Simulation summary

Formula & Case & Method & Remark & Quadrupole coupling constant C_Q of ¹¹⁵In [MHz] \\
\hline
amorphous InGaZnO$_{4}$ & In atom (bonded to 6 O; 3.71 Å from the defect) at an O vacancy holding one H (charge +1; as H on metal; the missing O was bonded to 3 In and 1 Zn; nearest metals Zn at 2.1 Å, In at 2.1 Å, In at 2.6 Å, In at 2.8 Å and Ga at 3.0 Å) & LAK on r2SCAN geometries & such values missed their lab check, which had only other elements; a learned potential made the glass; the structure isn't a minimum in HSE06 & 248 \\